Simulation summary

We ran PBEsol on MoTiN2 (space group P-6m2) (biaxially strained by -1% in the (0001) plane) and found that its ε⊥ (normal to the (0001) plane) is 0.393 %.

When HgIr4Mn2Ge (space group R-3m) (biaxially strained by -3% in the (0001) plane) is calculated with PBE, the ε⊥ (normal to the (0001) plane) is 3.454 %.